First-principles data

Q: What does PBEsol give for WMoPt₄ in P4/mmm, #123 (+1.6% uniaxial deformation along [001])?
A: The lowest optical phonon at the zone centre (negative if imaginary) is 43.69 cm⁻¹.

Q: What does r2SCAN-L give for YPdCu₄ in R3m, #160 (remark: doubtful: the average over energy may be far from the value at the Fermi level itself, and can even change the other way)?
A: The density of states within about 0.2 eV of the Fermi level is 0.547 states/eV per atom.

Task: estimate the LDA result for Ba₃MoS₆ in C2/m, #12 (remark: doubtful: it includes the strain energy of another functional's geometry).
Answer: energy of formation -1.42 eV per atom

Q: What does r2SCAN give for In₃Al₂As₃Sb₂ in R3m, #160?
A: The energy of formation is -0.34 eV per atom.

Q: What does r2SCAN give for Na₂LiN₉ in C2/m, #12?
A: The energy of formation is -0.13 eV per atom.

Task: estimate the PBEsol result for KLi₅Bi₂ in P3m1, #156.
Answer: bulk modulus 18 GPa

Q: What does rigid-ion Morse (force field) give for Zn₄SnGeO₈ in F4̄3m, #216?
A: The volume is 10.7 Å³ per atom.

Q: What does optPBE-vdW give for Y₂PdAg in P4/mmm, #123 ((110)-plane biaxial strain: +1%)?
A: The density of states within about 0.2 eV of the Fermi level is 0.802 states/eV per atom, the energy relative to the unstrained cell is 1.505 meV/atom and the mean in-plane stress, positive in tension is 1.099 GPa.

Q: What does HSE06 give for HfPd₃ in Pm3̄m, #221?
A: The density of states within about 0.2 eV of the Fermi level is 0.129 states/eV per atom.

Q: What does rVV10 give for WMoSSe₃ in P3m1, #156?
A: The energy of formation is -0.61 eV per atom.

Q: What does HSE06 give for MnAu₂ in I4/mmm, #139?
A: The lowest optical phonon at the zone centre (negative if imaginary) is 97.85 cm⁻¹.

Task: estimate the optB88-vdW result for Ca₂SCl₂ in P3̄m1, #164.
Answer: theoretical smallest direct gap 4.315 eV

Task: estimate the HISS result for HgIn₄P₄Se in R3m, #160.
Answer: theoretical smallest direct gap 1.492 eV and hole mass (harmonic mean over directions) 0.226 m_e

Task: estimate the PBEsol+D3(BJ) result for Sr₃BPO₃ in P6₃/mmc, #194 (remark: doubtful: it includes the strain energy of another functional's geometry).
Answer: energy of formation -2.43 eV per atom

Q: What does r2SCAN+SOC give for Cd₂SeTe in I4̄2d, #122 (at 0.5 GPa)?
A: The volume is 31.5 Å³ per atom.

Q: What does PBEsol give for SrAcGaO4 in I4mm (on the lattice of SrAcAlO4)?
A: The static permittivity is 19.8.

Q: What does r2SCAN give for ZrNiSi₂ in P4/nmm, #129?
A: The elastic constant C33 is 192.9 GPa, the elastic constant C44 is 121.5 GPa, the Poisson's ratio (Hill average) is 0.237, the longitudinal speed of sound in a polycrystal is 6.804 km/s, the transverse speed of sound in a polycrystal is 3.994 km/s and the elastic Debye temperature is 532.3 K.

Q: What does r2SCAN+rVV10+SOC give for CsPb₂F₅ in I4/mmm, #139?
A: The theoretical smallest direct gap is 3.594 eV.

Task: estimate the GAM result for PtPd₂NiGe₂ in P4̄m2, #115.
Answer: density of states within about 0.2 eV of the Fermi level 0.201 states/eV per atom

Task: estimate the r2SCAN+D4 result for Be₂Zn₃Se₄Te in R3m, #160 ((112̄0)-plane biaxial strain: -1%).
Answer: theoretical smallest direct gap 2.146 eV

Task: estimate the HSE06+D3(BJ) result for In₄Se₃S in R3m, #160 ((0001)-plane biaxial strain: -1%).
Answer: theoretical smallest direct gap 1.438 eV, energy relative to the unstrained cell 1.612 meV/atom and mean in-plane stress, positive in tension -0.965 GPa

Q: What does rVV10 give for Pt₃TeSSe₄ in P3m1, #156?
A: The bulk modulus is 54 GPa.

Q: What does HSE06 give for KLi2SbS4 in I-42m (+3% shear strain between [110] and [001])?
A: The theoretical smallest direct gap is 3.286 eV.

Task: estimate the PET-OMat-S (machine-learned potential) result for zinc-blende beryllium sulphide ((111)-plane biaxial strain: -1%).
Answer: volume 14.3 Å³ per atom